* single Re adatom on clean RuAl(110): rev-vdW-DF2 (remark: the same calculation in r2SCAN+rVV10 missed its lab check on barriers) hopping diffusion barrier E_hop along the lowest-barrier direction 1.462 eV
* hexagonal Mo1 P1 in P-6m2, No. 187, V_P–O complex, O adjacent to 3 Mo, relative to the defect-free crystal and gas-phase O2, pure P as reservoir for the removed P: r2SCAN+rVV10 on rescaled r2SCAN geometries (remark: not checked against measurements) solution energy without ZPE correction 0.68 eV, zero-point-corrected dissolution energy (zero-point term from r²SCAN) 0.71 eV
* densified form of amorphous SiO2, reaction Si-O + NH3 → Si-NH2 + H-O of one molecule with one Si-O bond, attack at the Si of one SiO4 unit, 1.62 Å bond taken as typical, leaving O shared by 2 Si with a bridging angle of 137°: r2SCAN+rVV10 (remark: this method missed its lab check on reaction energies; the glass is a bond-switching model; other bonds change too; the attacked bond doesn't fully break) reaction free energy (25 °C, 1 bar of each gas) 2.03 eV, reaction free energy (400 °C, 1 bar of each gas) 2.67 eV, reaction free energy (900 °C, 1 bar of each gas) 3.48 eV
* second intermediate in the aqueous cleavage of the B-O bond of BF2-OSi(OH)3 (a cluster model of borosilicate glass) by H2F3⁻, 3 further explicit waters, etchant at 1 mol/L, associative path; at this point: adduct: ωB97M-V/SMD//B3LYP-D4 Wiberg bond index (WBI) for the B-O bond to the departing group 0.61, IAO net charge q(B) of the central atom 1.04 e, q_IAO(leaving O) -0.77 e
* clean MgO(100) after replacing O with 2 F at 0.7 nm⁻², recoil ejection of MgF2 from the surface, E_kick = 11.7 eV away from the surface along its normal, on MgF2 as a whole incl. bridging ligands, single run, 4 Mg-O and 5 F-Mg anchoring bonds, Mg 1.41 Å below the topmost atom, 1.41 nm² cell, 0 K: r2SCAN molecular dynamics Δr_max of the slab atoms as the ejected MgF2 comes clear 0.67 Å
* substitutional F on the O site in amorphous Ga-Zn-O (Ga:Zn = 1:5), mean over 5 sites with 3 Zn around the defect's anion: HSE (remark: a learned potential made the glass; not checked against measurements; a lower hop is often missed; one hop doesn't show how mobile it is) minimum E_a for a single F hop (q = +1) 1.61 eV
* c-Si, Pt at a substitutional site paired with Bi at a substitutional site (PtSi–BiSi), ground-state configuration in each charge state: HSE (remark: the spin is unsure) relaxation volume (charge state +1, electron reservoir at the VBM) 13.7 Å3, relaxation volume in charge state +1 with the Fermi level at the conduction band minimum 10.9 Å3, rate of change of the formation energy with equibiaxial tensile strain in (001), charge +1, Fermi level at the top of the valence band -106 meV/%, dE_f/dε for uniaxial stress ∥ [110] (ε > 0 in tension, q = +1, E_F = E_VBM, min. over orientations) -110 meV/%, upper limit over orientations of the formation energy vs. tensile strain slope, uniaxial stress along [110], charge +1, Fermi energy at the valence band edge 11 meV/%
* ferroelectric orthorhombic HfO2, H interstitial defect paired with a C-for-O substitution (H_i–C_O), charge 0, spin 1/2, on the O site with 3 Hf at a mean 2.10 Å, about C1 symmetry, nucleus: O with 3 Hf at 2.04 to 2.19 Å, 2.62 Å from the atom with the most spin: r2SCAN on HSE06 geometries (remark: this charge is never the stable one; the electron may be partly the host's own) ¹⁷O C_Q 1.33 MHz, Voronoi spin population of the atom 0.059 electrons
* S-substituted polar orthorhombic Hf0.5Zr0.5O2 (Pca2_1) with S on 1.56% of the anion sites, zero external stress, one Hf16Zr16O63S SQS supercell, one domain, index 1 for the long axis and 3 for the polar axis, pointing along P relative to fluorite: r2SCAN+rVV10 (remark: not checked against measurements) e33 piezoelectric coefficient -1.58 C/m2, e31 piezoelectric coefficient -1.58 C/m2, e32 piezoelectric coefficient -1.67 C/m2, e15 piezoelectric coefficient -0.25 C/m2, e24 piezoelectric coefficient 0.71 C/m2
* clean Mo(110), C atom (bonded to 3 H, and to 2 Mo of the surface) of intact adsorbed AlHMe2, surface coverage 0.89 nm⁻²: RPBE ΔSCF on r2SCAN+rVV10 geometries (remark: its lab check passed, but had no case like this; partly dissociated, with a bond stretched by over 18%; at best metastable, as a reacted form is lower) C 1s binding energy (referenced to the Fermi level, calibrated to one measured line) 284.12 eV
* anatase (TiO2), N-for-O substitution paired with an Al-for-Ti substitution (NO–AlTi), charge +1, spin 1/2, about Cs symmetry, nucleus: O with 3 Ti at 1.92 to 1.99 Å, 3.68 Å from the atom with the most spin, mean of 2 alike: r2SCAN on HSE06 geometries ¹⁷O C_Q -0.95 MHz, Voronoi spin population of the atom 0.007 electrons
* clean Ni(111), ordered monolayer of the sulfonic acid C4H10O3S (R-SO3H → RSO3* + ½ H2, R = butyl), Γ = 3.21 molecules nm⁻², 1/cell: rev-vdW-DF2 no. of gauche bonds in tails 0 per cell, ⟨N_bonds⟩ (molecule–surface) 2 per molecule, mean molecule–substrate oxygen–nickel bond distance 1.96 Å
* hexagonal B2 Nb1 in P6/mmm, No. 191, Sn diffusion by exchange with a vacancy, substituting for Nb, as a complex with a vacant Nb site: optB86b-vdW on r2SCAN geometries (remark: not checked against measurements) E_b(solute–vacancy), with E_b > 0 for attraction 0.40 eV
* gallium zinc oxide (amorphous, 5 Ga per 1 Zn), O atom (bonded to 3 Ga; 3.44 Å from the defect) at interstitial H (charge +1; as a hydroxyl; nearest metals Ga at 2.4 Å, Ga at 2.5 Å, Ga at 2.9 Å, Ga at 3.1 Å and Zn at 3.3 Å): r²SCAN (remark: such values missed their lab check; a learned potential made the glass) electric quadrupole coupling constant C_Q of the O-17 nucleus 6.12 MHz, quadrupolar asymmetry parameter η_Q 0.41
* otherwise clean AlN(10-10) surface, reaction NH2* + H* → NH* + H2(g) (elimination from an adsorbed fragment; the group's H leaves with the other site's H) at two bonded surface atoms (Al-NH2 and N-H), cell cross-section 1.23 nm² parallel to the surface: rev-vdW-DF2//r2SCAN+rVV10 (remark: not checked against measurements; a structure isn't fully relaxed; the surface rearranged as it relaxed) activation energy from the start of the reaction path 5.19 eV
* gas-phase formation of TaH2F3 and HF from TaHF4 and H2 by protonolysis: transition-state theory with Eckart tunneling on CCSD(T)//ωB97X-D3(BJ) (remark: the same calculation in ωB97M-V missed its lab check on rates; its basis overbinds saddles with such heavy atoms, so the barrier is probably too low) decadic logarithm of the reaction rate constant in cm³ per molecule per second at 100 °C in the high-pressure limit -34.8, decadic logarithm of the reaction rate constant in cm³ per molecule per second at 200 °C in the high-pressure limit -29.9, decadic logarithm of the reaction rate constant in cm³ per molecule per second at 300 °C in the high-pressure limit -26.8, decadic logarithm of the reaction rate constant in cm³ per molecule per second at 400 °C in the high-pressure limit -24.5
* NiCl on Al/Ni-terminated NiAl(110) in the presence of preadsorbed C2H5 (5.3 × 10¹⁴ cm⁻²), 0.94 nm² of surface per periodic cell: rev-vdW-DF2 (remark: an adsorbed state may be short-lived; the layer has a lower arrangement that the search missed) shortest Ni-Al distance (adsorbate Ni, surface Al) 2.38 Å, shortest Ni(adsorbate)–Ni(surface) bond length 2.49 Å, shortest Cl-Al distance (adsorbate Cl, surface Al) 2.40 Å, length of the Ni–Cl bond in the adsorbed state 2.22 Å
* amorphous In-Ga-Zn oxide (In:Ga:Zn = 1:3:2), O atom (bonded to 1 In, 1 Ga and 2 Zn; 2.54 Å from the defect) at an O vacancy with one H 3.9 Å away (charge -1; as H on metal; the missing O was bonded to 1 Ga and 3 Zn; the metals nearest to the vacant site are Ga at 1.6 Å, Zn at 1.6 Å, Ga at 2.0 Å, Ga at 3.2 Å and Ga at 3.3 Å): HSE06 on r2SCAN geometries (remark: such values missed their lab check; a learned potential made the glass; it may ionize in a larger cell; metals trap two of the electrons, and in HSE06 such forms are almost never as stable as charge +1; the sign means little, as η is near 1) electric quadrupole coupling constant C_Q of the O-17 nucleus -3.39 MHz
* a-In–Ga–Zn–O with cation ratio In:Ga:Zn = 2:3:1, Ga atom (bonded to 4 O at 1.83 to 1.88 Å) (the 4th highest in coupling of 5 such), defect-free, melt-quenched sample 3: r²SCAN (remark: such values missed their lab check; a learned potential made the glass) nuclear quadrupole coupling constant C_Q of ⁷¹Ga 12.0 MHz, quadrupolar asymmetry parameter η_Q 0.75
* O vacancy with added H near the interface of amorphous Al2O3 on monolayer WSe2, a-Al2O3 side of interface 1, d = 1.7 Å: HISS (remark: one site in one model; a lower structure may be missing; not checked against measurements) energy to remove the bound H as a free atom, with E_F at the VBM of monolayer WSe2 3.21 eV
* zinc-blende GaAs in F-43m, Na on Ga's site, net spin 0 μB at charge 0 and 1 μB at charge -1: HSE (remark: the spin is unsure; may be a broken-symmetry spin state; other motions may carry the capture; from an extrapolated curve; such barriers missed their lab check, and real ones can be far lower) E_b (Marcus), electron capture, q = 0 1.11 eV
* a-In–Ga–Zn–O with cation ratio In:Ga:Zn = 1:1:2, Zn atom (bonded to 4 O; 3.39 Å from the defect) at an O vacancy holding two H (charge +2; as one H on metal and a hydroxyl; the missing O was bonded to 1 In, 1 Ga and 2 Zn; nearest metals Zn at 2.0 Å, Zn at 2.0 Å, In at 2.2 Å, Ga at 2.4 Å and Zn at 3.4 Å): HSE06 on r2SCAN geometries (remark: such values missed their lab check; a learned potential made the glass) ⁶⁷Zn NQCC (C_Q) -26.1 MHz
* gallium zinc oxide (amorphous, 1 Ga per 2 Zn), O atom (bonded to 4 Zn; 3.72 Å from the defect) at interstitial H (charge -1; as a hydroxyl; nearest metals Zn at 2.4 Å, Zn at 2.4 Å, Ga at 2.5 Å, Zn at 2.9 Å and Zn at 3.1 Å): r²SCAN (remark: not checked against measurements; a learned potential made the glass; metals trap two of the electrons, and in HSE06 such forms are almost never as stable as charge +1; includes a lasting rearrangement of the glass; without the cell's charged background, about 0.2 eV higher per unit of positive charge; with the core hole its sign may differ) initial-state O 1s core-level binding energy shift relative to the O average in the defect-free film -0.45 eV, initial-state ΔBE(O 1s) vs. the same atom without the defect -0.02 eV
* corundum (Al2O3), Cu interstitial defect paired with a Zn-for-Al substitution (Cu_i–Zn_Al), charge +1, spin 1/2, about C1 symmetry, nucleus: Zn with 6 O at 1.93 to 2.13 Å and 1 Cu at 2.18 Å, part of the defect, 2.18 Å from the atom with the most spin: HSE (remark: the isotropic part lacks core polarization) ⁶⁷Zn HFC tensor eigenvalue of least magnitude -6.32 MHz, zinc-67 hyperfine interaction along the principal axis of intermediate coupling strength -6.47 MHz, principal component of A(⁶⁷Zn) with the largest absolute value -6.56 MHz
* one Ga atom on free-standing monolayer 1T-PtSe2 with one Pt vacancy: rev-vdW-DF2 on r2SCAN+rVV10 geometries (remark: the same calculation in r2SCAN+rVV10 missed its lab check) transition-state energy for penetration relative to the free atom -1.89 eV, relative energy of the pass-through transition state (zero: adatom on pristine sheet) -0.17 eV
* bilayer of α-In2Se3-type In2Te3 (fourfold side down) sliding from AbBcA BcCaB to AbBcA CaAbC stacking, sites labeled bottom to top, uppercase for anions and lowercase for cations: optB86b-vdW (remark: not checked against measurements; a layer's own planes slip at some shifts, so it may keep its form only by symmetry) a (fixed at the monolayer value) 4.336 Å
* indium zinc oxide (amorphous, 1 In per 2 Zn), Zn atom (bonded to 4 O; 2.43 Å from the defect) at interstitial H (charge -1; as a hydroxyl; nearest metals Zn at 2.3 Å, Zn at 2.4 Å, In at 2.8 Å, Zn at 3.0 Å and In at 3.0 Å): HSE06 on r2SCAN geometries (remark: such values missed their lab check; a learned potential made the glass; it may ionize in a larger cell; metals trap two of the electrons, and in HSE06 such forms are almost never as stable as charge +1) ⁶⁷Zn NQCC (C_Q) 19.2 MHz
* β-phase ZrF4(-111), reaction Zr* + 4 F* + 4 HCOOH(g) → Zr vacancy + Zr(HCOO)4(g) + 4 HF(g) at a top Zr atom (originally bonded to 6 F), simulation cell with a 1.80 nm² cross-section parallel to the surface: HSE06-D3(BJ)//r2SCAN+rVV10 (remark: r2SCAN+rVV10 missed its lab check on which materials etch) total reaction energy per atom removed 3.31 eV
* F at the fcc Cu Σ7 (321)[-111] symmetric tilt GB, 0.96 nm² per solute atom: RPBE (remark: the same calculation in r2SCAN missed its lab check) lowest segregation energy, referenced to a substitutional site in bulk Cu (negative values favour segregation) -0.88 eV
* amorphous InGaZnO4 slab bearing 6.9 OH per square nanometer of surface, band of the antisymmetric deformation of CH3 bonded to Ga (2 modes per cell) at the reacting site after the step O-GaMe2* + H2O → O-GaMe(OH)* + CH4 (earlier: GaMe3 binds at O-H and loses Me as CH4), cell covering 1.2 square nanometres: GGA-PBEsol (remark: such values missed their lab check in r2SCAN+rVV10; one small patch, and a learned potential made the glass; the product may have lower forms) intensity-weighted band centre (harmonic) 1383 cm^-1
* polar orthorhombic (Pca21) Hf0.5Zr0.5O2 with Ho on 18.8% of the cation sites and compensating vacancies on 4.69% of the O sites, stress-free, one quasi-random Hf13Zr13Ho6O61 cell, single domain, axis 1 the long one and 3 along the polarization as counted from fluorite: LDA (remark: not checked against measurements; the polar phase is strongly distorted; a more distorted form of the stress-free polar phase is lower) elastic constant C11 299 GPa, elastic constant C22 401 GPa, elastic constant C33 379 GPa, elastic constant C23 139 GPa, elastic constant C13 105 GPa, elastic constant C12 130 GPa
* Na substituting for Ir in amorphous Ir45Ta55, avg. over sites: r²SCAN (remark: not checked against measurements; a learned potential made the glass; only 2 sites gave a value) substitutional energy with respect to bulk sodium and bulk iridium 3.41 eV